Calculated properties

a Ge dangling bond (backed by two O and one Ge) near the interface of GeO2 on Ge(001) (model 2), 1.2 Å into the amorphous GeO2 from interface 1 / HISS (remark: one site in one model; shallow levels aren't counted) / charge state of lowest formation energy with EF at the germanium valence band edge: 1 e / stable charge state at the Ge CBM: -1 e